compound; symmetry; functional; result
Nd2(C2O4)(HPO3)2·4H2O; #2; r²SCAN; distance to the next valence band 0.05 eV
BiNa2AsTe4; #10; r2SCAN+rVV10; "nearest neighbours (As–Te) 2.94 Å; nearest neighbours (Bi–Te) 3.11 Å; nearest neighbours (Na–Te) 3.15 Å"